Calculated properties

* wurtzite AlSb in P63mc, +4.5% shear strain between [1-100] and [0001]: GW (G₀W₀@PBE) computed bandgap energy 1.49 eV [experimental value: unstrained AlSb (phase not stated): band gap 1.6 eV (indirect, approximate absorption edge, optical absorption)]
* InGaAl2P4 in Pm, Pm order with 62% unlike pairs: HSE06@PBE computed bandgap energy 2.04 eV